DFT results

Task: estimate the r²SCAN ΔSCF result for a Mg–Sn defect pair (Mg(Zn)–Sn(In)) in InGaZnO4 (space group #10) (Ga and Zn ordered in rows, charge +1, on the In site with 6 O at 2.17 to 2.23 Å, atom: Mg with 5 O at 1.96 to 2.19 Å, part of the defect) (remark: such values missed their lab check, which had only other elements; the frozen core may make Mg's shifts 10 to 20% too large).
Answer: ΔEB(Mg 2p) relative to Mg_Zn (q = 0) 0.32 eV, Mg 2p initial-state CLS vs. Mg_Zn (q = 0) 0.31 eV and final-state component of the Mg 2p CLS (vs. Mg_Zn with q = 0) 0.01 eV